Simulation summary

[r²SCAN] a-W61Zr13Ti9Si17 (at.%) (remark: a learned potential made the glass; this method failed its lab check): total thermal conductivity (600 K) = 9.04 W/(m K)
[r²SCAN] a-W62Ta27Ni11 (at.%) (remark: a learned potential made the glass; some cells are partly ordered; this method failed its lab check): total thermal conductivity (600 K) = 11.2 W/(m K)
[r²SCAN] non-crystalline Mo60Si40 (remark: a learned potential made the glass; this method failed its lab check): total thermal conductivity (100 K) = 1.94 W/(m K), total thermal conductivity (150 K) = 2.75 W/(m K), total thermal conductivity (200 K) = 3.51 W/(m K), total thermal conductivity (250 K) = 4.24 W/(m K), total thermal conductivity (400 K) = 6.44 W/(m K), total thermal conductivity (500 K) = 7.91 W/(m K)
[r²SCAN] amorphous W51Y20Pd17Al12 (remark: a learned potential made the glass; the alloy has partly unmixed; this method failed its lab check): total thermal conductivity (600 K) = 8.03 W/(m K)
[r²SCAN] amorphous Mo56Ni32Nb12 (remark: a learned potential made the glass; this method failed its lab check): total thermal conductivity (600 K) = 13.9 W/(m K)
[r²SCAN] amorphous Zr71Au19Cu10 (remark: a learned potential made the glass; this method failed its lab check): total thermal conductivity (600 K) = 9.29 W/(m K)
[r²SCAN] non-crystalline W53Ta5B37N5 (at.%) (remark: a learned potential made the glass; this method failed its lab check): total thermal conductivity (600 K) = 8.91 W/(m K)
[r²SCAN] amorphous Ir39Ti33Zr28 (remark: a learned potential made the glass; this method failed its lab check): total thermal conductivity (100 K) = 1.65 W/(m K), total thermal conductivity (150 K) = 2.34 W/(m K), total thermal conductivity (200 K) = 2.99 W/(m K), total thermal conductivity (250 K) = 3.64 W/(m K), total thermal conductivity (400 K) = 5.61 W/(m K), total thermal conductivity (500 K) = 6.93 W/(m K)
[r²SCAN] non-crystalline W36Si14N50 (at.%) (remark: a learned potential made the glass; this method failed its lab check): total thermal conductivity (600 K) = 2.63 W/(m K)
[r²SCAN] amorphous Ti70B30 (remark: a learned potential made the glass; this method failed its lab check): total thermal conductivity (100 K) = 1.67 W/(m K), total thermal conductivity (150 K) = 2.38 W/(m K), total thermal conductivity (200 K) = 3.02 W/(m K), total thermal conductivity (250 K) = 3.63 W/(m K), total thermal conductivity (400 K) = 5.42 W/(m K), total thermal conductivity (500 K) = 6.64 W/(m K)
[r²SCAN] amorphous Zr68Nb22B10 (remark: a learned potential made the glass; this method failed its lab check): total thermal conductivity (600 K) = 10.8 W/(m K)
[r²SCAN] a-W56Cu39P5 (at.%) (remark: a learned potential made the glass; some cells are partly ordered; this method failed its lab check): total thermal conductivity (600 K) = 9.95 W/(m K)
[r²SCAN] a-Mo63Si37 (at.%) (remark: a learned potential made the glass; this method failed its lab check): total thermal conductivity (100 K) = 1.97 W/(m K), total thermal conductivity (150 K) = 2.79 W/(m K), total thermal conductivity (200 K) = 3.56 W/(m K), total thermal conductivity (250 K) = 4.31 W/(m K), total thermal conductivity (400 K) = 6.54 W/(m K), total thermal conductivity (500 K) = 8.05 W/(m K)
[r²SCAN] amorphous Zr54Ni46 (remark: a learned potential made the glass; this method failed its lab check): total thermal conductivity (100 K) = 1.93 W/(m K), total thermal conductivity (150 K) = 2.71 W/(m K), total thermal conductivity (200 K) = 3.46 W/(m K), total thermal conductivity (250 K) = 4.21 W/(m K), total thermal conductivity (400 K) = 6.50 W/(m K), total thermal conductivity (500 K) = 8.06 W/(m K)
[r²SCAN] amorphous Ni67Zr33 (remark: a learned potential made the glass; some cells are partly ordered; this method failed its lab check): total thermal conductivity (100 K) = 2.08 W/(m K), total thermal conductivity (150 K) = 2.91 W/(m K), total thermal conductivity (200 K) = 3.69 W/(m K), total thermal conductivity (250 K) = 4.43 W/(m K), total thermal conductivity (400 K) = 6.63 W/(m K), total thermal conductivity (500 K) = 8.09 W/(m K)
[r²SCAN] non-crystalline Ta75N25 (remark: a learned potential made the glass; some cells are partly ordered; this method failed its lab check): total thermal conductivity (100 K) = 1.63 W/(m K), total thermal conductivity (150 K) = 2.29 W/(m K), total thermal conductivity (200 K) = 2.92 W/(m K), total thermal conductivity (250 K) = 3.55 W/(m K), total thermal conductivity (400 K) = 5.42 W/(m K), total thermal conductivity (500 K) = 6.68 W/(m K)
[r²SCAN] non-crystalline Ni50B40Ta10 (remark: a learned potential made the glass; this method failed its lab check): total thermal conductivity (600 K) = 8.78 W/(m K)
[r²SCAN] amorphous Mo60Y24Ti16 (remark: a learned potential made the glass; this method failed its lab check): total thermal conductivity (600 K) = 10.6 W/(m K)
[r²SCAN] non-crystalline W67P5N28 (at.%) (remark: a learned potential made the glass; this method failed its lab check): total thermal conductivity (600 K) = 7.72 W/(m K)
[r²SCAN] a-Mo68Ta26Si6 (at.%) (remark: a learned potential made the glass; some cells are partly ordered; this method failed its lab check): total thermal conductivity (100 K) = 2.50 W/(m K), total thermal conductivity (150 K) = 3.58 W/(m K), total thermal conductivity (200 K) = 4.62 W/(m K), total thermal conductivity (250 K) = 5.64 W/(m K), total thermal conductivity (400 K) = 8.72 W/(m K), total thermal conductivity (500 K) = 10.8 W/(m K)
[r²SCAN] a-Ta62Cu38 (at.%) (remark: a learned potential made the glass; some cells are partly ordered; this method failed its lab check): total thermal conductivity (100 K) = 2.05 W/(m K), total thermal conductivity (150 K) = 2.89 W/(m K), total thermal conductivity (200 K) = 3.70 W/(m K), total thermal conductivity (250 K) = 4.50 W/(m K), total thermal conductivity (400 K) = 6.87 W/(m K), total thermal conductivity (500 K) = 8.45 W/(m K)
[r²SCAN] amorphous Ca70Zr20La10 (remark: a learned potential made the glass; the alloy has partly unmixed; some cells are partly ordered; this method failed its lab check): total thermal conductivity (100 K) = 2.13 W/(m K), total thermal conductivity (150 K) = 3.06 W/(m K), total thermal conductivity (200 K) = 3.98 W/(m K), total thermal conductivity (250 K) = 4.89 W/(m K), total thermal conductivity (400 K) = 7.61 W/(m K), total thermal conductivity (500 K) = 9.40 W/(m K)
[r²SCAN] a-Zr67W33 (at.%) (remark: a learned potential made the glass; some cells are partly ordered; this method failed its lab check): total thermal conductivity (100 K) = 2.17 W/(m K), total thermal conductivity (150 K) = 3.09 W/(m K), total thermal conductivity (200 K) = 3.98 W/(m K), total thermal conductivity (250 K) = 4.85 W/(m K), total thermal conductivity (400 K) = 7.48 W/(m K), total thermal conductivity (500 K) = 9.24 W/(m K)
[r²SCAN] a-Ti63W23B14 (at.%) (remark: a learned potential made the glass; some cells are partly ordered; this method failed its lab check): total thermal conductivity (600 K) = 9.09 W/(m K)